DFT results

crystal	case	functional	remark	result
bare monoclinic HfO2(001)	F atom (in BF2; bonded to B) of reacted BF3 (split into BF2 (on Hf and O) and F (on Hf)), coverage 0.95 per nm²	PBEsol ΔSCF on r2SCAN+rVV10 geometries	its lab check passed, but had no case like this; the surface is metastable, as it has a lower form; other products may be lower	binding energy E$_{b}$ of the fluorine 1s level with respect to the vacuum level of the surface without adsorbates (calibrated to one measured line) 691.29 eV
SiO$_{2}$(101) surface (α-cristobalite) bearing 4.9 OH/nm² as single silanols	reaction O-Mn(C5H5)* + HCOOH → O-Mn(O2CH)* + CpH (co-reactant's ligand exchange; following O-H* + MnCp2 → O-Mn(C5H5)* + CpH; the grafted Mn is bonded to one O and one OH of the surface), surface supercell of 1.63 nm²	transition-state theory on HSE06-D3(BJ)//r2SCAN+rVV10	r2SCAN+rVV10 missed its lab check on barriers; the products lie above the transition state; the reference surface isn't in its lowest form; the reference surface relaxed to a lower form; the surface rearranged as it relaxed	log10 of the rate constant in s⁻¹ from the adsorbed state at 100 °C 8.0; log10 of the rate constant in s⁻¹ from the adsorbed state at 200 °C 9.1; log10 of the rate constant in s⁻¹ from the adsorbed state at 300 °C 9.8; log10 of the rate constant in s⁻¹ from the adsorbed state at 400 °C 10.3